Computed values

DFT-r2SCAN predicts that La2Rh3CuGe4 (P-4m2) has a reflectivity (450 nm) of 42 %, a reflectivity (550 nm) of 45 %, a reflectivity (633 nm) of 52 % and a reflectivity (650 nm) of 54 %. DFT-r2SCAN gives Ti2Rh3Zn (P4/mmm) a reflectivity (450 nm) of 52 %, a reflectivity (550 nm) of 47 %, a reflectivity (633 nm) of 46 % and a reflectivity (650 nm) of 46 %.